DFT results

compound & symmetry & system & functional & remark & isotropic hyperfine parameter a for ²⁷Al [MHz] & axial part b of the aluminum-27 hyperfine interaction (A∥ = A$_{iso}$ + 2b) [MHz] \\
\hline
sapphire (Al$_{2}$O$_{3}$) & - & Cr at the Al position, charge -1, spin 2, about C1 symmetry, nucleus: Al with 6 O at 1.81 to 1.99 Å, 3.2 Å from the atom with the most spin & r2SCAN on HSE06 geometries & the isotropic part lacks core polarization & 3.23 & 0.64 \\
wurtzite AlN & P63mc & Be on Al's site next to Hf on Al's site, charge -1, spin 1/2, about C1 symmetry, nucleus: Al with 4 N at 1.87 to 1.90 Å, 5.41 Å from the atom with the most spin & DD-PBE0 on HSE06 geometries & the isotropic part lacks core polarization & 20.1 & 0.95 \\